Relaxed structures from a DFT study of these cases:
- H2 adsorbed on AlN(0001), with NH2 on three in four of the top Al atoms and NH3 on the rest, carrying the product of N-H* + Ru(dmpd)2 → N-Ru(dmpd)* + Hdmpd
- the reaction Ru(dmpd)* + H2 → RuH* + Hdmpd on AlN(0001), with NH2 on three in four of the top Al atoms and NH3 on the rest, carrying the product of N-H* + Ru(dmpd)2 → N-Ru(dmpd)* + Hdmpd

They can include metastable forms and reference structures, such as a clean host or a free molecule. Learned potentials proposed many of the starting structures, and made any amorphous part.

A slab (Al48C7H46N60Ru), relaxed in r2SCAN+rVV10 with the first 57 atoms held:
162
Lattice="10.7517 0 0 -5.3759 9.3113 0 0 0 30" pbc="T T F"
H 1.787 0.009 6
H -0.886 1.552 6
H 1.786 3.095 6
H 7.163 3.113 6
H 4.49 4.656 6
H 1.787 6.216 6
H 7.163 6.199 6
H -0.885 7.759 6
H 1.787 9.303 6
N 7.169 0.002 7.022
N 4.48 1.552 7.023
N 9.854 1.552 7.022
N 1.793 3.106 7.022
N 7.169 3.103 7.022
N -0.896 4.656 7.023
N 4.478 4.656 7.022
N -3.583 6.209 7.023
N 1.793 6.206 7.022
N -0.897 7.76 7.023
N 4.48 7.759 7.023
N -3.583 9.31 7.023
Al 3.621 0.063 7.587
Al 0.896 1.552 7.617
Al 6.199 1.552 7.587
Al 3.62 3.04 7.587
Al -1.755 3.167 7.587
Al 0.823 4.656 7.587
Al 6.272 4.656 7.617
Al -1.755 6.144 7.587
Al 3.62 6.271 7.587
Al 0.896 7.76 7.617
Al 6.199 7.759 7.587
Al 3.621 9.248 7.587
N 3.584 0 9.482
N 8.96 0 9.482
N 0.896 1.552 9.482
N 6.272 1.552 9.482
N -1.792 3.104 9.482
N 3.584 3.104 9.482
N 0.896 4.656 9.482
N 6.272 4.656 9.482
N -1.792 6.208 9.482
N 3.584 6.208 9.482
N -4.48 7.759 9.482
N 0.896 7.759 9.482
Al 1.792 0 10.07
Al 7.168 0 10.07
Al -0.896 1.552 10.07
Al 4.48 1.552 10.07
Al 1.792 3.104 10.07
Al 7.168 3.104 10.07
Al -0.896 4.656 10.07
Al 4.48 4.656 10.07
Al -3.584 6.208 10.07
Al 1.792 6.208 10.07
Al -0.896 7.759 10.07
Al 4.48 7.759 10.07
N 1.792 0.005 11.948
N 1.787 3.101 11.95
N 7.167 3.107 11.947
N 4.481 4.656 11.95
N 7.165 6.204 11.945
N -0.892 1.546 11.951
N 4.48 1.55 11.961
N -0.894 4.658 11.956
N 1.793 6.216 11.952
N -0.891 7.762 11.952
N 4.476 7.759 11.951
N 1.791 9.306 11.955
Al 6.269 7.761 12.548
Al 0.894 1.551 12.58
Al 6.281 1.552 12.563
Al 3.578 3.108 12.559
Al 8.961 3.097 12.554
Al 0.906 4.663 12.562
Al 6.27 4.655 12.57
Al -1.795 6.215 12.555
Al 3.584 6.208 12.575
Al 0.896 7.76 12.593
Al -1.796 9.305 12.566
Al 3.583 9.307 12.58
N 6.279 1.561 14.445
N -1.783 3.1 14.43
N 3.572 3.099 14.442
N 0.909 4.668 14.441
N 6.27 4.658 14.445
N -1.8 6.217 14.435
N -4.477 7.761 14.415
N 0.896 1.545 14.461
N 3.594 6.199 14.458
N 0.89 7.759 14.477
N -1.801 9.306 14.461
N 3.583 9.301 14.466
Al 4.48 1.552 14.959
Al -0.891 4.66 14.951
Al 7.152 6.22 15.031
Al 7.165 0.002 15.093
Al 9.85 1.545 15.08
Al 1.777 3.103 15.066
Al 7.183 3.12 15.069
Al 4.485 4.643 15.066
Al 1.811 6.22 15.1
Al 4.503 7.742 15.057
Al -0.899 7.754 15.092
Al -3.598 9.29 15.059
N 7.002 0.053 16.943
N -0.849 1.518 16.917
N 4.606 1.625 16.9
N 1.63 3.188 16.913
N 7.343 3.221 16.904
N 4.574 4.471 16.909
N -0.874 4.713 16.882
N -3.563 6.226 16.914
N 1.882 6.291 16.935
N 4.638 7.773 16.941
N -0.877 7.656 16.952
N -3.698 9.238 16.952
H 4.797 2.623 17.126
H 0.963 0.619 17.193
H 5.4 1.011 17.172
H -0.088 4.146 17.217
H -1.763 4.323 17.217
H 7.019 5.264 17.204
H -0.767 5.699 17.181
H -2.596 6.368 17.181
H 4.467 8.754 17.158
H 8.046 2.637 17.336
H 1.829 4.102 17.305
H 3.838 7.296 17.344
H -0.114 8.213 17.331
H 2.525 0.184 17.434
H 7.361 0.865 17.425
H 3.784 1.359 17.425
H -0.245 2.159 17.414
H 3.691 4.259 17.357
H 4.991 5.232 17.437
H 1.967 8.529 17.408
H 9.227 1.119 17.546
H 1.98 2.481 17.542
H 6.54 3.326 17.508
H 2.612 5.888 17.501
H 1.093 6.536 17.516
H -1.701 7.884 17.501
Ru 6.308 7.625 18.327
H 7.72 4.505 19.183
H 1.552 1.642 19.355
H 5.441 5.089 19.403
H 10.273 0.537 19.484
H 3.111 0.784 19.544
H -1.736 5.667 19.54
C 5.626 6.119 19.709
C 5.313 8.884 19.775
C 2.095 0.895 19.938
C -2.715 5.3 19.86
C 7.013 6.401 19.932
C -4.031 8.901 19.982
C -3.248 7.717 20.144
H -2.171 7.837 20.245
H 4.862 6.484 20.386
H 4.644 8.308 20.401
H -2.597 4.851 20.851
H 2.189 1.295 20.952

A slab (Al48C7H48N60Ru), relaxed in r2SCAN+rVV10 with the first 57 atoms held:
164
Lattice="10.7517 0 0 -5.3759 9.3113 0 0 0 30" pbc="T T F"
H 1.787 0.009 6
H -0.886 1.552 6
H 1.786 3.095 6
H 7.163 3.113 6
H 4.49 4.656 6
H 1.787 6.216 6
H 7.163 6.199 6
H -0.885 7.759 6
H 1.787 9.303 6
N 7.169 0.002 7.022
N 4.48 1.552 7.023
N 9.854 1.552 7.022
N 1.793 3.106 7.022
N 7.169 3.103 7.022
N -0.896 4.656 7.023
N 4.478 4.656 7.022
N -3.583 6.209 7.023
N 1.793 6.206 7.022
N -0.897 7.76 7.023
N 4.48 7.759 7.023
N -3.583 9.31 7.023
Al 3.621 0.063 7.587
Al 0.896 1.552 7.617
Al 6.199 1.552 7.587
Al 3.62 3.04 7.587
Al -1.755 3.167 7.587
Al 0.823 4.656 7.587
Al 6.272 4.656 7.617
Al -1.755 6.144 7.587
Al 3.62 6.271 7.587
Al 0.896 7.76 7.617
Al 6.199 7.759 7.587
Al 3.621 9.248 7.587
N 3.584 0 9.482
N 8.96 0 9.482
N 0.896 1.552 9.482
N 6.272 1.552 9.482
N -1.792 3.104 9.482
N 3.584 3.104 9.482
N 0.896 4.656 9.482
N 6.272 4.656 9.482
N -1.792 6.208 9.482
N 3.584 6.208 9.482
N -4.48 7.759 9.482
N 0.896 7.759 9.482
Al 1.792 0 10.07
Al 7.168 0 10.07
Al -0.896 1.552 10.07
Al 4.48 1.552 10.07
Al 1.792 3.104 10.07
Al 7.168 3.104 10.07
Al -0.896 4.656 10.07
Al 4.48 4.656 10.07
Al -3.584 6.208 10.07
Al 1.792 6.208 10.07
Al -0.896 7.759 10.07
Al 4.48 7.759 10.07
N 1.79 0.003 11.95
N 1.788 3.097 11.946
N 7.167 3.105 11.949
N 4.483 4.657 11.947
N 1.79 6.216 11.95
N 7.166 6.203 11.947
N 4.482 1.55 11.961
N 9.857 1.547 11.954
N -0.895 4.657 11.955
N -0.891 7.765 11.953
N 4.476 7.761 11.95
N 1.793 9.307 11.957
Al 0.893 1.55 12.579
Al 6.281 1.55 12.567
Al 3.58 3.11 12.551
Al 8.96 3.099 12.558
Al 0.906 4.658 12.552
Al 6.271 4.654 12.571
Al -1.793 6.217 12.557
Al 3.583 6.21 12.568
Al 0.897 7.761 12.594
Al 6.267 7.758 12.553
Al -1.799 9.307 12.568
Al 3.584 9.306 12.587
N -1.785 3.106 14.44
N 3.578 3.108 14.428
N 0.91 4.654 14.426
N 6.272 4.653 14.447
N -1.792 6.219 14.437
N 3.585 6.202 14.443
N 6.271 7.752 14.422
N 3.569 0.002 14.463
N 0.893 1.544 14.46
N 6.278 1.556 14.453
N 0.892 7.763 14.479
N 3.588 9.302 14.478
Al 4.476 1.558 14.964
Al -0.884 4.665 14.955
Al 7.158 6.214 15.039
Al 7.166 0.001 15.102
Al 9.852 1.551 15.075
Al 1.791 3.098 15.052
Al 7.178 3.116 15.072
Al 4.483 4.654 15.051
Al 1.799 6.209 15.082
Al 4.499 7.734 15.074
Al -0.901 7.763 15.098
Al -3.603 9.283 15.065
N -0.866 1.512 16.921
N 4.54 1.677 16.906
N 1.717 3.105 16.915
N 7.303 3.209 16.913
N 4.532 4.525 16.909
N -0.795 4.709 16.893
N -3.514 6.194 16.915
N 1.832 6.231 16.932
N -3.782 9.185 16.949
N 7.014 0.025 16.953
N -0.911 7.709 16.958
N 4.583 7.665 16.961
H 0.771 0.47 17.127
H 4.628 2.705 17.126
H 5.341 1.124 17.237
H 0.057 4.199 17.182
H 7.179 5.214 17.196
H -0.726 5.698 17.191
H -2.561 6.436 17.166
H 1.489 2.205 17.313
H 8.011 2.623 17.336
H -1.636 4.287 17.292
H 3.711 4.933 17.347
H 5.272 5.088 17.316
H 1.065 6.749 17.345
H 3.847 7.03 17.278
H -0.156 8.282 17.331
H 4.263 8.567 17.295
H 7.296 0.863 17.44
H 9.181 1.016 17.444
H 3.706 1.353 17.377
H 2.534 3.427 17.42
H 1.789 5.322 17.377
H 2.346 0.278 17.487
H -0.474 2.226 17.516
H 6.499 3.264 17.522
H -1.746 7.971 17.475
H 1.999 8.539 17.466
Ru 6.293 7.565 18.334
H 7.697 4.445 19.205
H 1.573 1.59 19.335
H 5.416 5.044 19.412
H 10.268 0.485 19.482
H 3.12 0.72 19.541
H -1.753 5.61 19.534
H 2.238 7.183 19.509
C 5.614 6.069 19.724
C 5.311 8.834 19.777
C 2.102 0.84 19.927
C -2.727 5.246 19.869
C 7.001 6.348 19.942
C -4.031 8.85 19.976
H 1.994 7.493 20.142
C -3.253 7.664 20.143
H -2.175 7.781 20.237
H 4.849 6.444 20.393
H 4.647 8.265 20.415
H 2.191 1.246 20.939
H -2.598 4.808 20.863

A slab (Al48C7H48N60Ru), relaxed in r2SCAN+rVV10 with the first 57 atoms held:
164
Lattice="10.7517 0 0 -5.3759 9.3113 0 0 0 30" pbc="T T F"
H 1.787 0.009 6
H -0.886 1.552 6
H 1.786 3.095 6
H 7.163 3.113 6
H 4.49 4.656 6
H 1.787 6.216 6
H 7.163 6.199 6
H -0.885 7.759 6
H 1.787 9.303 6
N 7.169 0.002 7.022
N 4.48 1.552 7.023
N 9.854 1.552 7.022
N 1.793 3.106 7.022
N 7.169 3.103 7.022
N -0.896 4.656 7.023
N 4.478 4.656 7.022
N -3.583 6.209 7.023
N 1.793 6.206 7.022
N -0.897 7.76 7.023
N 4.48 7.759 7.023
N -3.583 9.31 7.023
Al 3.621 0.063 7.587
Al 0.896 1.552 7.617
Al 6.199 1.552 7.587
Al 3.62 3.04 7.587
Al -1.755 3.167 7.587
Al 0.823 4.656 7.587
Al 6.272 4.656 7.617
Al -1.755 6.144 7.587
Al 3.62 6.271 7.587
Al 0.896 7.76 7.617
Al 6.199 7.759 7.587
Al 3.621 9.248 7.587
N 3.584 0 9.482
N 8.96 0 9.482
N 0.896 1.552 9.482
N 6.272 1.552 9.482
N -1.792 3.104 9.482
N 3.584 3.104 9.482
N 0.896 4.656 9.482
N 6.272 4.656 9.482
N -1.792 6.208 9.482
N 3.584 6.208 9.482
N -4.48 7.759 9.482
N 0.896 7.759 9.482
Al 1.792 0 10.07
Al 7.168 0 10.07
Al -0.896 1.552 10.07
Al 4.48 1.552 10.07
Al 1.792 3.104 10.07
Al 7.168 3.104 10.07
Al -0.896 4.656 10.07
Al 4.48 4.656 10.07
Al -3.584 6.208 10.07
Al 1.792 6.208 10.07
Al -0.896 7.759 10.07
Al 4.48 7.759 10.07
N 1.792 0.004 11.947
N 9.857 1.547 11.949
N 1.788 3.103 11.947
N 7.168 3.108 11.949
N 7.166 6.203 11.948
N 4.481 1.55 11.959
N -0.895 4.658 11.957
N 4.482 4.656 11.952
N 1.792 6.216 11.953
N -0.892 7.761 11.952
N 4.476 7.757 11.952
N 1.791 9.307 11.955
Al 6.269 7.76 12.547
Al 0.894 1.554 12.569
Al 6.282 1.553 12.565
Al 3.579 3.106 12.559
Al 8.961 3.097 12.561
Al 0.904 4.662 12.563
Al 6.27 4.654 12.575
Al -1.794 6.214 12.56
Al 3.583 6.206 12.577
Al 0.895 7.761 12.592
Al -1.794 9.306 12.564
Al 3.583 9.307 12.574
N 0.896 1.55 14.441
N 6.282 1.561 14.445
N -1.781 3.099 14.439
N 3.576 3.096 14.44
N 0.905 4.668 14.443
N -1.799 6.216 14.445
N -4.478 7.761 14.417
N 6.271 4.659 14.454
N 3.592 6.201 14.463
N 0.887 7.762 14.475
N -1.801 9.306 14.456
N 3.585 9.3 14.458
Al 4.484 1.548 14.97
Al -0.89 4.657 14.963
Al 7.152 6.221 15.035
Al 4.5 7.76 15.047
Al -3.605 9.303 15.036
Al 7.169 0.002 15.089
Al 9.855 1.54 15.078
Al 1.781 3.1 15.068
Al 7.183 3.118 15.083
Al 4.484 4.638 15.068
Al 1.806 6.217 15.098
Al -0.9 7.758 15.094
N 7.054 0.034 16.946
N 9.784 1.526 16.92
N 4.649 1.624 16.907
N 1.652 3.205 16.91
N 7.365 3.222 16.917
N 4.565 4.462 16.916
N -0.886 4.67 16.899
N 1.804 6.152 16.945
N -3.559 6.266 16.925
N 4.62 7.63 16.941
N -3.659 9.299 16.929
N -0.871 7.684 16.959
H 4.725 2.651 17.114
H 4.406 6.649 17.113
H 1.22 0.823 17.221
H 5.522 1.103 17.154
H -0.097 4.112 17.247
H 1.805 4.178 17.199
H -1.781 4.263 17.218
H 7.072 5.299 17.233
H -0.791 5.641 17.227
H -2.589 6.43 17.168
H 2.651 0.062 17.304
H -0.275 2.137 17.344
H 8.058 2.551 17.256
H 9.896 0.633 17.38
H 7.723 0.652 17.392
H 3.685 4.499 17.414
H 0.989 6.5 17.433
H 3.86 8.126 17.395
H -0.126 8.253 17.352
H 1.806 8.425 17.352
H 3.893 1.26 17.47
H 2.197 2.617 17.523
H 6.562 3.201 17.526
H 5.234 4.983 17.464
H 2.609 6.37 17.509
H -1.685 7.859 17.541
Ru -4.442 7.733 18.314
H 7.648 4.596 19.229
H 1.639 1.767 19.307
H 10.327 0.712 19.442
H 3.174 0.873 19.514
H 5.378 5.241 19.452
H -1.784 5.742 19.538
C 5.594 6.273 19.728
C 5.346 9.05 19.731
H 1.924 8.003 19.813
C 2.158 1.011 19.898
C -2.766 5.404 19.88
C -3.766 6.527 19.942
H 1.996 7.269 19.914
C -3.998 9.035 19.947
C -3.245 7.837 20.131
H -2.166 7.935 20.235
H 4.839 6.679 20.392
H 4.665 8.498 20.366
H 2.253 1.414 20.91
H -2.642 4.979 20.881

A slab (Al48C7H46N60Ru), relaxed in r2SCAN+rVV10 with the first 57 atoms held:
162
Lattice="10.7517 0 0 -5.3759 9.3113 0 0 0 30" pbc="T T F"
H 1.787 0.009 6
H -0.886 1.552 6
H 1.786 3.095 6
H 7.163 3.113 6
H 4.49 4.656 6
H 1.787 6.216 6
H 7.163 6.199 6
H -0.885 7.759 6
H 1.787 9.303 6
N 7.169 0.002 7.022
N 4.48 1.552 7.023
N 9.854 1.552 7.022
N 1.793 3.106 7.022
N 7.169 3.103 7.022
N -0.896 4.656 7.023
N 4.478 4.656 7.022
N -3.583 6.209 7.023
N 1.793 6.206 7.022
N -0.897 7.76 7.023
N 4.48 7.759 7.023
N -3.583 9.31 7.023
Al 3.621 0.063 7.587
Al 0.896 1.552 7.617
Al 6.199 1.552 7.587
Al 3.62 3.04 7.587
Al -1.755 3.167 7.587
Al 0.823 4.656 7.587
Al 6.272 4.656 7.617
Al -1.755 6.144 7.587
Al 3.62 6.271 7.587
Al 0.896 7.76 7.617
Al 6.199 7.759 7.587
Al 3.621 9.248 7.587
N 3.584 0 9.482
N 8.96 0 9.482
N 0.896 1.552 9.482
N 6.272 1.552 9.482
N -1.792 3.104 9.482
N 3.584 3.104 9.482
N 0.896 4.656 9.482
N 6.272 4.656 9.482
N -1.792 6.208 9.482
N 3.584 6.208 9.482
N -4.48 7.759 9.482
N 0.896 7.759 9.482
Al 1.792 0 10.07
Al 7.168 0 10.07
Al -0.896 1.552 10.07
Al 4.48 1.552 10.07
Al 1.792 3.104 10.07
Al 7.168 3.104 10.07
Al -0.896 4.656 10.07
Al 4.48 4.656 10.07
Al -3.584 6.208 10.07
Al 1.792 6.208 10.07
Al -0.896 7.759 10.07
Al 4.48 7.759 10.07
N 1.79 0.003 11.949
N 1.788 3.098 11.945
N 7.167 3.105 11.949
N 4.483 4.658 11.947
N 1.79 6.216 11.949
N 7.166 6.203 11.946
N 4.481 1.55 11.96
N 9.857 1.547 11.954
N -0.895 4.658 11.954
N -0.891 7.765 11.953
N 4.476 7.761 11.95
N 1.794 9.306 11.957
Al 6.282 1.55 12.567
Al 0.893 1.55 12.579
Al 3.58 3.11 12.551
Al 8.96 3.099 12.558
Al 0.906 4.659 12.552
Al 6.271 4.654 12.57
Al -1.793 6.216 12.557
Al 3.583 6.21 12.568
Al 0.897 7.761 12.593
Al 6.267 7.759 12.553
Al -1.798 9.307 12.567
Al 3.584 9.306 12.586
N -1.785 3.107 14.439
N 3.578 3.108 14.428
N 0.911 4.654 14.427
N 6.272 4.653 14.447
N -1.792 6.219 14.436
N 3.585 6.202 14.443
N 6.271 7.752 14.421
N 3.569 0.002 14.462
N 0.893 1.545 14.459
N 6.278 1.556 14.453
N 0.892 7.763 14.478
N 3.587 9.301 14.477
Al 4.476 1.558 14.964
Al -0.884 4.666 14.955
Al 7.158 6.214 15.038
Al 7.166 0 15.101
Al 9.852 1.551 15.074
Al 1.791 3.098 15.052
Al 7.179 3.116 15.071
Al 4.483 4.655 15.05
Al 1.799 6.21 15.084
Al 4.499 7.734 15.073
Al -0.901 7.763 15.098
Al -3.603 9.284 15.064
N -0.864 1.513 16.92
N 4.538 1.68 16.906
N 1.718 3.105 16.915
N 7.3 3.209 16.912
N 4.532 4.528 16.907
N -0.794 4.713 16.893
N -3.515 6.196 16.914
N 1.835 6.233 16.933
N -3.78 9.185 16.949
N 7.015 0.025 16.953
N -0.912 7.709 16.956
N 4.585 7.67 16.96
H 0.773 0.471 17.127
H 4.627 2.708 17.124
H 5.338 1.127 17.24
H 0.059 4.203 17.181
H 7.18 5.215 17.196
H -0.723 5.702 17.188
H -2.562 6.439 17.164
H 1.491 2.206 17.315
H 8.006 2.629 17.344
H -1.633 4.291 17.295
H 3.712 4.941 17.342
H 5.273 5.092 17.312
H 3.845 7.042 17.282
H -0.156 8.281 17.328
H 4.273 8.576 17.29
H 7.292 0.871 17.431
H 9.177 1.025 17.442
H 3.702 1.358 17.376
H 2.534 3.43 17.419
H 1.793 5.327 17.384
H 1.079 6.759 17.354
H 2.348 0.278 17.487
H -0.473 2.23 17.511
H 6.495 3.274 17.518
H -1.748 7.975 17.472
H 2.014 8.547 17.466
Ru 6.292 7.568 18.333
H 7.644 4.421 19.22
H 1.622 1.586 19.343
H 5.374 5.059 19.41
H 10.302 0.514 19.469
H 3.152 0.684 19.543
H -1.79 5.574 19.528
C 5.587 6.081 19.722
C 5.322 8.855 19.768
C 2.137 0.823 19.93
C -2.766 5.225 19.874
C 6.976 6.34 19.944
C -4.02 8.846 19.976
C -3.261 7.649 20.147
H -2.182 7.751 20.245
H 4.824 6.472 20.385
H 4.643 8.302 20.404
H 2.235 1.224 20.944
H -2.634 4.796 20.872

A slab (Al48C7H46N60Ru), relaxed in r2SCAN+rVV10 with the first 57 atoms held:
162
Lattice="10.7517 0 0 -5.3759 9.3113 0 0 0 30" pbc="T T F"
H 1.787 0.009 6
H -0.886 1.552 6
H 1.786 3.095 6
H 7.163 3.113 6
H 4.49 4.656 6
H 1.787 6.216 6
H 7.163 6.199 6
H -0.885 7.759 6
H 1.787 9.303 6
N 7.169 0.002 7.022
N 4.48 1.552 7.023
N 9.854 1.552 7.022
N 1.793 3.106 7.022
N 7.169 3.103 7.022
N -0.896 4.656 7.023
N 4.478 4.656 7.022
N -3.583 6.209 7.023
N 1.793 6.206 7.022
N -0.897 7.76 7.023
N 4.48 7.759 7.023
N -3.583 9.31 7.023
Al 3.621 0.063 7.587
Al 0.896 1.552 7.617
Al 6.199 1.552 7.587
Al 3.62 3.04 7.587
Al -1.755 3.167 7.587
Al 0.823 4.656 7.587
Al 6.272 4.656 7.617
Al -1.755 6.144 7.587
Al 3.62 6.271 7.587
Al 0.896 7.76 7.617
Al 6.199 7.759 7.587
Al 3.621 9.248 7.587
N 3.584 0 9.482
N 8.96 0 9.482
N 0.896 1.552 9.482
N 6.272 1.552 9.482
N -1.792 3.104 9.482
N 3.584 3.104 9.482
N 0.896 4.656 9.482
N 6.272 4.656 9.482
N -1.792 6.208 9.482
N 3.584 6.208 9.482
N -4.48 7.759 9.482
N 0.896 7.759 9.482
Al 1.792 0 10.07
Al 7.168 0 10.07
Al -0.896 1.552 10.07
Al 4.48 1.552 10.07
Al 1.792 3.104 10.07
Al 7.168 3.104 10.07
Al -0.896 4.656 10.07
Al 4.48 4.656 10.07
Al -3.584 6.208 10.07
Al 1.792 6.208 10.07
Al -0.896 7.759 10.07
Al 4.48 7.759 10.07
N 1.792 0.004 11.946
N 9.857 1.547 11.948
N 1.788 3.104 11.947
N 7.168 3.108 11.949
N 7.166 6.203 11.948
N 4.481 1.55 11.959
N -0.895 4.658 11.957
N 4.481 4.656 11.952
N 1.792 6.216 11.953
N -0.892 7.761 11.952
N 4.476 7.757 11.951
N 1.791 9.307 11.954
Al 6.269 7.76 12.546
Al 0.894 1.554 12.57
Al 6.282 1.553 12.565
Al 3.579 3.106 12.559
Al 8.961 3.097 12.56
Al 0.905 4.662 12.563
Al 6.27 4.654 12.574
Al -1.794 6.214 12.559
Al 3.582 6.206 12.576
Al 0.895 7.761 12.592
Al -1.795 9.306 12.563
Al 3.583 9.307 12.574
N 0.896 1.55 14.441
N 6.283 1.561 14.445
N -1.781 3.099 14.439
N 3.576 3.096 14.439
N 0.906 4.669 14.443
N -1.799 6.216 14.445
N -4.478 7.762 14.416
N 6.27 4.659 14.453
N 3.591 6.2 14.462
N 0.887 7.762 14.475
N -1.801 9.306 14.456
N 3.585 9.3 14.458
Al 4.484 1.548 14.969
Al -0.89 4.657 14.961
Al 7.152 6.221 15.034
Al 4.5 7.759 15.045
Al -3.606 9.304 15.037
Al 7.17 0.002 15.09
Al 9.855 1.54 15.077
Al 1.781 3.1 15.067
Al 7.182 3.118 15.083
Al 4.484 4.638 15.066
Al 1.807 6.217 15.1
Al -0.9 7.758 15.094
N 7.052 0.033 16.946
N 9.783 1.527 16.919
N 4.647 1.624 16.905
N 1.651 3.206 16.909
N 7.365 3.223 16.916
N 4.564 4.462 16.914
N -0.888 4.67 16.897
N 1.801 6.158 16.947
N -3.56 6.267 16.923
N 4.618 7.627 16.936
N -3.663 9.298 16.93
N -0.872 7.684 16.958
H 4.726 2.649 17.113
H 4.399 6.648 17.106
H 1.215 0.822 17.22
H 5.519 1.1 17.154
H -0.099 4.112 17.246
H 1.802 4.178 17.201
H -1.783 4.263 17.216
H 7.07 5.3 17.231
H -0.793 5.641 17.225
H -2.591 6.43 17.166
H 2.646 0.062 17.309
H -0.275 2.137 17.344
H 8.057 2.552 17.257
H -0.129 8.256 17.349
H 9.891 0.634 17.381
H 7.715 0.656 17.396
H 3.683 4.486 17.412
H 0.985 6.502 17.436
H 3.856 8.125 17.387
H 1.808 8.424 17.353
H 3.889 1.261 17.467
H 2.188 2.615 17.527
H 6.562 3.207 17.527
H 5.227 4.988 17.466
H 2.607 6.342 17.522
H -1.688 7.859 17.539
Ru -4.447 7.729 18.312
H 7.677 4.608 19.228
H 1.583 1.771 19.312
H 10.288 0.69 19.443
H 5.404 5.221 19.445
H 3.13 0.898 19.518
H -1.769 5.771 19.538
C 5.603 6.257 19.722
C 5.319 9.033 19.729
C 2.112 1.021 19.902
C -2.746 5.42 19.879
C -3.76 6.53 19.939
C -4.025 9.035 19.949
C -3.257 7.846 20.132
H -2.18 7.958 20.238
H 4.84 6.648 20.385
H 4.643 8.469 20.36
H 2.202 1.423 20.915
H -2.618 4.996 20.88

A slab (Al48H36N60Ru), relaxed in r2SCAN+rVV10 with the first 57 atoms held:
145
Lattice="10.7517 0 0 -5.3759 9.3113 0 0 0 30" pbc="T T F"
H 1.787 0.009 6
H -0.886 1.552 6
H 1.786 3.095 6
H 7.163 3.113 6
H 4.49 4.656 6
H 1.787 6.216 6
H 7.163 6.199 6
H -0.885 7.759 6
H 1.787 9.303 6
N 7.169 0.002 7.022
N 4.48 1.552 7.023
N 9.854 1.552 7.022
N 1.793 3.106 7.022
N 7.169 3.103 7.022
N -0.896 4.656 7.023
N 4.478 4.656 7.022
N -3.583 6.209 7.023
N 1.793 6.206 7.022
N -0.897 7.76 7.023
N 4.48 7.759 7.023
N -3.583 9.31 7.023
Al 3.621 0.063 7.587
Al 0.896 1.552 7.617
Al 6.199 1.552 7.587
Al 3.62 3.04 7.587
Al -1.755 3.167 7.587
Al 0.823 4.656 7.587
Al 6.272 4.656 7.617
Al -1.755 6.144 7.587
Al 3.62 6.271 7.587
Al 0.896 7.76 7.617
Al 6.199 7.759 7.587
Al 3.621 9.248 7.587
N 3.584 0 9.482
N 8.96 0 9.482
N 0.896 1.552 9.482
N 6.272 1.552 9.482
N -1.792 3.104 9.482
N 3.584 3.104 9.482
N 0.896 4.656 9.482
N 6.272 4.656 9.482
N -1.792 6.208 9.482
N 3.584 6.208 9.482
N -4.48 7.759 9.482
N 0.896 7.759 9.482
Al 1.792 0 10.07
Al 7.168 0 10.07
Al -0.896 1.552 10.07
Al 4.48 1.552 10.07
Al 1.792 3.104 10.07
Al 7.168 3.104 10.07
Al -0.896 4.656 10.07
Al 4.48 4.656 10.07
Al -3.584 6.208 10.07
Al 1.792 6.208 10.07
Al -0.896 7.759 10.07
Al 4.48 7.759 10.07
N -0.892 1.552 11.946
N 1.792 3.097 11.947
N 7.167 3.107 11.949
N 4.483 4.655 11.949
N 4.477 7.759 11.948
N 1.792 0.002 11.952
N 4.481 1.554 11.961
N -0.896 4.657 11.958
N 1.787 6.212 11.95
N 7.167 6.204 11.951
N -0.89 7.762 11.953
N 1.79 9.307 11.953
Al 8.96 0.003 12.567
Al 0.892 1.553 12.576
Al 6.281 1.552 12.566
Al 3.58 3.11 12.566
Al 8.958 3.097 12.562
Al 0.905 4.652 12.561
Al 6.271 4.654 12.576
Al -1.792 6.215 12.561
Al 3.58 6.207 12.562
Al 0.897 7.76 12.59
Al 6.266 7.758 12.553
Al -1.791 9.309 12.564
N 8.963 0.006 14.441
N 6.282 1.558 14.449
N -1.792 3.105 14.443
N 0.906 4.637 14.437
N -1.79 6.219 14.449
N 3.578 6.202 14.434
N 6.263 7.755 14.431
N 3.583 0.001 14.456
N 0.891 1.543 14.453
N 3.583 3.11 14.452
N 6.272 4.658 14.456
N 0.893 7.76 14.476
Al 4.485 1.56 14.985
Al -0.885 4.655 14.964
Al 7.157 6.213 15.043
Al 4.47 7.754 15.031
Al -3.604 9.301 15.025
Al 7.176 0.001 15.078
Al -0.899 1.558 15.092
Al 1.797 3.084 15.094
Al 7.178 3.115 15.079
Al 4.481 4.665 15.066
Al 1.793 6.198 15.085
Al -0.893 7.759 15.093
N 7.064 0.03 16.943
N -0.857 1.641 16.915
N 4.61 1.658 16.93
N 1.822 3.009 16.931
N 7.238 3.249 16.935
N 4.536 4.608 16.93
N -0.903 4.679 16.907
N 1.819 6.161 16.933
N -3.553 6.285 16.917
N 4.375 7.793 16.92
N -3.522 9.242 16.929
N -0.801 7.733 16.957
H -2.548 8.993 17.114
H 5.461 1.138 17.218
H 4.688 2.667 17.166
H -1.807 4.282 17.22
H -0.777 5.645 17.229
H -2.605 6.518 17.179
H 3.759 7.03 17.236
H 3.849 8.627 17.158
H 7.8 0.608 17.341
H 1.739 0.886 17.264
H 6.368 3.613 17.314
H -0.133 4.112 17.264
H 3.656 4.895 17.347
H 1.764 5.208 17.283
H 5.191 5.289 17.31
H 7.095 5.358 17.321
H -0.06 8.332 17.311
H 3.805 1.304 17.431
H 1.028 2.594 17.408
H 1.028 6.637 17.352
H 1.849 8.428 17.359
H -0.448 0.931 17.53
H 9.3 2.23 17.475
H 7.4 2.397 17.455
H 2.548 3.266 17.58
H -1.51 7.729 17.675
Ru 6.078 7.954 18.019
H 5.395 9.163 18.865
